DFT results

compound, case, method, valence band maximum below the vacuum level [eV]
SnBi₂Te₄, two-dimensional structure, DFT (PBE), 5.0